Simulation summary

With r2SCAN+rVV10, we obtain for monoclinic GeTeSe [P2₁/m] a shortest Ge–Se distance of 2.53 Å and a smallest tellurium–tellurium separation d_min of 2.87 Å.

With r2SCAN+U, we obtain for orthorhombic ZnNi₄O₅ [Immm] a shortest Ni–O distance of 2.09 Å and a shortest Zn–O distance of 2.10 Å.

Calculations on monoclinic AsSe₂ [C2] with r2SCAN+rVV10 yield a smallest selenium–selenium separation d_min of 2.34 Å and a shortest As–Se distance of 2.40 Å.

Calculations on orthorhombic HfO(SO₄) [Pnma] with r2SCAN meta-GGA yield a shortest S–O distance of 1.46 Å and a shortest Hf–O distance of 1.91 Å.

With r2SCAN meta-GGA, we obtain for rhombohedral Ca₃WO₆ [R3̄] a shortest W–O distance of 1.93 Å and a shortest Ca–O distance of 2.29 Å.

Calculations on tetragonal Y₂VO₄(PO₄) [I4̄m2] with r2SCAN meta-GGA yield a shortest P–O distance of 1.55 Å, a shortest V–O distance of 1.70 Å and a shortest Y–O distance of 2.26 Å.

With r2SCAN+rVV10, we obtain for defect chalcopyrite CdAl₂Te₄ [I4̄] a shortest Al–Te distance of 2.63 Å and a shortest Cd–Te distance of 2.83 Å.

With r2SCAN+U, we obtain for monoclinic BaV(PO₄)₂ [C2/m] a shortest P–O distance of 1.51 Å, a shortest V–O distance of 1.83 Å and a shortest Ba–O distance of 2.78 Å.

Calculations on tetragonal NiAsO₄ [I4₁md] with r2SCAN+U yield a shortest As–O distance of 1.78 Å and a shortest Ni–O distance of 1.87 Å.

With r2SCAN+rVV10, we obtain for SnBr2 [Pnma] a shortest Sn–Br distance of 2.78 Å.

With r2SCAN meta-GGA, we obtain for cubic SnF₃ [Fm3̄m] a shortest Sn–F distance of 1.98 Å.

Calculations on tetragonal MoPd₄ [I4/m] with r2SCAN meta-GGA yield a smallest palladium–palladium separation d_min of 2.72 Å and a shortest Mo–Pd distance of 2.73 Å.